First-principles data

| formula | system | theory | remark | result |
|---|---|---|---|---|
| SiO2 on Si3N4 | N atom (bonded to 2 Si at 1.67 to 1.73 Å and 1 Al at 1.85 Å; bonded to the added Al; 2.9 Å into the amorphous Si3N4 from the interface) at a Si dangling bond (backed by three N) with Al in place of the Si (charge -3; spin moment 1 μB; 2.1 Å into the amorphous Si3N4 from the interface) in a stack | PBEsol ΔSCF on HSE06 geometries | atoms' shifts narrowly missed their lab check; one small model of the interface; the mean of any spin-split line | N 1s core-level shift (CLS) referenced to the same atom in the defect-free cell -2.57 eV |
| the reaction AlH(CH3)2* → Al(CH3)2* + H* on Al-terminated γ-TiAl(110) precovered with 8.8 Cl per nm² | 1.37 nm² cell | RPBE//rev-vdW-DF2 | this method puts whole depositions too far uphill; the surface itself rearranges; the layer rearranges into a lower form than its reference; it may split as it lands; an adsorbed state may be short-lived; the layer has a lower arrangement that the search missed; the search may have missed a lower arrangement of the layer; may include a further rebuilding of the surface; the layer is metastable | reaction energy E_rxn, non-interacting separate adsorbates -0.10 eV |
| In-Ga-Zn oxide (amorphous, 1:4:1 metal atomic ratio) | O atom (of a hydroxyl; neighbours Zn at 1.90 Å (which has 4 O), Zn at 1.95 Å (4 O), Ga at 2.26 Å (5 O); H at 1.005 Å; 1.01 Å from the defect) at interstitial H (charge +1; as a hydroxyl; nearest metals Ga at 2.3 Å, Zn at 2.4 Å, Zn at 2.4 Å, Ga at 2.7 Å and Ga at 3.0 Å) | r²SCAN | such values missed their lab check; a learned potential made the glass | C_Q (e²qQ/h) of ¹⁷O -4.08 MHz; EFG asymmetry parameter η 0.54 |
| α-cristobalite SiO₂(101) with 4.9 Q³ silanols/nm² | C atom (in C4H13N2OZr; bonded to 3 H and N; C-N 1.47 Å; one of 3 alike) of the adsorbed product of the step O-Zr(NMe2)3* + H2O → O-Zr(NMe2)2(OH)* + HNMe2 (earlier: Zr(NMe2)4 binds at O-H and loses NMe2 as HNMe2), coverage 0.61 per nm² | PBEsol ΔSCF on r²SCAN+rVV10 geometries | not checked against measurements; the product may have lower forms | ΔBE C 1s vs. isolated Zr(NMe2)4 molecule (C bonded to 3 H and N, 8-atom average) 0.14 eV |
| H-terminated Ge(110) (one H per surface Ge atom) | etch step (*Ge)(*GeH)2Ge(OH) + HF(g) → (*Ge)(*GeH)GeF(OH) + *GeH2 (HF breaking the Ge-Ge chain bond), 1.36 nm² cell | r²SCAN+rVV10 | this method missed its lab check on barriers | energy barrier from the adsorbed reactants to the transition state 2.11 eV; transition-state energy minus the sum of the isolated reactant energies 1.56 eV; Ea (reverse) 1.13 eV |
| vacancy-compensated Si-doped Al₀.₇₅Sc₀.₂₅N in the layered hexagonal phase, kept flat, with 6.25% Si and 2.08% vacancies per cation site | clamped to the wurtzite phase's (0001) plane at -2% biaxial strain, one quasi-random Al32Sc12Si3N48 cell | HSE06 on r²SCAN+rVV10 geometries | not checked against measurements | E_VBM − E_VBM(wurtzite film), aligned at the anions 0.42 eV; conduction band offset (this phase's CBM minus the wurtzite film's, aligned on the anions) -0.36 eV |
| amorphous In-Ga oxide (In:Ga = 1:5) | O atom (bonded to 3 Ga; 2.73 Å from the defect) at an O vacancy holding two H (charge +2; as one H on metal and a hydroxyl; the missing O was bonded to 1 In and 2 Ga; nearest metals Ga at 1.8 Å, Ga at 1.9 Å, In at 2.3 Å, Ga at 3.1 Å and Ga at 3.3 Å) | HSE06 on r²SCAN geometries | such values missed their lab check; a learned potential made the glass | C_Q (e²qQ/h) of ¹⁷O 4.67 MHz |
| BaTiO₃ in the perovskite structure with 1 Sr and 1 Hf substituting for Ba and Ti, respectively, per 8 f.u. | one quasi-random cell, stress-free, space group R3m, pseudocubic axes a ≤ b ≤ c, single domain at 0 K and fixed strain | r²SCAN+rVV10 with PBEsol's Born charges and ε∞ | this method missed its lab check; the cell is polar, so this may be a frozen ferroelectric's response | effective dielectric constant along the c axis over a ±1 MV/cm field range 45.9; dielectric polarization induced by a c-axis bias of 1 MV/cm of the stiffer polarity 3.46 μC/cm2; dielectric energy density at 1 MV/cm along the stiffer of the ±c directions 1.68 J/cm³; P_ind (1 MV/cm, c axis, softer polarity) 4.49 μC/cm2; volumetric energy density stored on charging to 1 MV/cm along c with the softer bias polarity 2.38 J/cm³ |
| zircon-type ZrSiO₄ | Al at the Si position, charge 0, spin 1/2, about Cs symmetry, nucleus: O with 1 Si at 1.63 Å and 2 Zr at 2.13 to 2.31 Å, 2.8 Å from the atom with the most spin, mean of 2 alike | HSE | a lower, rearranged state exists | a_iso(¹⁷O) -4.84 MHz; A_dip(¹⁷O) (A∥ = A_iso + 2A_dip) -5.33 MHz; ¹⁷O CQ 2.85 MHz; EFG asymmetry parameter η 0.89; integrated spin magnetization in the atom's Voronoi volume 0.028 electrons; integrated s spin density inside the atomic PAW sphere 0.001 electrons |
| clean AlN(101̄0) surface | ordered monolayer of the amine C8H19N (R-NH2 → RNH2*, R = octyl), 2.59 molecules per nm², 2 per cell | rev-vdW-DF2 | this kind of calculation missed its lab check; such tilts were far too large; protons moved, so the layer isn't quite the equation's product | average tail tilt angle from the surface normal 64 deg |
| pre-reaction complex of the gas-phase protonolysis WOF₄ + CH₃CH(CH₃)OH → WO(CH₃CH(CH₃)O)F₃ + HF | singlet | ωB97M-V//ωB97X-D3(BJ) | not checked against measurements | ΔH_298 with respect to the isolated reactants -94.3 kJ/mol |
| amorphous Ga-Zn mixed oxide with a molar Ga-to-Zn ratio of 2:1 | Zn atom (with a share of the trapped electrons; neighbours O at 1.99, 2.00 and 2.06 Å; nearest metal Ga at 2.56 Å; 4.32 Å from the defect) at interstitial H (charge -1; as a hydroxyl; nearest metals Ga at 2.4 Å, Ga at 2.4 Å, Ga at 2.7 Å, Zn at 2.8 Å and Ga at 3.1 Å) | r²SCAN | not checked against measurements; a learned potential made the glass; metals trap two of the electrons; includes a lasting rearrangement of the glass; without the cell's charged background, about 0.2 eV higher per unit of positive charge; with the core hole its sign may differ | initial-state Zn 1s core-level binding energy shift relative to the Zn average in the defect-free film 0.14 eV; Zn 1s BE shift (initial state only, same atom, defective minus pristine) 0.77 eV |
| Si on Ga's site near the interface of Al2O3 on Al0.25Ga0.75N(0001) | 3.4 Å into the Al0.25Ga0.75N from interface 1, the Ga face, (0001), of Al0.25Ga0.75N against Al2O3 | HSE | one site in one model; shallow levels aren't counted | equilibrium defect charge state across the full band gap of Al₀.₂₅Ga₀.₇₅N 1 e |
| In-Ga-Zn oxide (amorphous, 2:1:3 metal atomic ratio) | O atom (neighbours Zn at 1.90 Å (which has 2 O), Zn at 1.96 Å (4 O), Zn at 2.03 Å (5 O), Zn at 2.08 Å (4 O); 2.83 Å from the defect) at an O vacancy (charge 0; the missing O was bonded to 1 In and 2 Zn; nearest metals Zn at 1.2 Å, In at 1.8 Å, Zn at 2.5 Å, Zn at 3.3 Å and Zn at 3.3 Å), 1 eV broadening, energy scale calibrated to ZnO's measured peak | r²SCAN with a full core hole | not checked against measurements; a learned potential made the glass | O K-edge σ_abs at peak 1 of 2 1.04 Mb; X-ray absorption cross-section σ at the 2nd of 2 O K-edge peaks 1.12 Mb |
| CHF₃ + chlorinated monoclinic HfO₂(1̄11) system with 2.3 terminal and 6.9 bridging Cl per nm² | coverage 0.76 per nm², intact | rev-vdW-DF2//r²SCAN+rVV10 | not checked against measurements | adsorption energy, negative when adsorption is favourable -0.21 eV |
| CH₃CH₂OH* → CH₂CH₂OH* + H* step on the (111) facet of Ir precovered with 1.9 hfac per nm² | 1.61 nm² cell, hfac: hexafluoroacetylacetonate | optB88-vdW//rev-vdW-DF2 | the same calculation in rev-vdW-DF2 missed its lab check on clean surfaces' barriers; the clean surface's cell may differ in width | difference in gas-referenced transition-state energy between the covered and clean surfaces (covered − clean) -0.33 eV |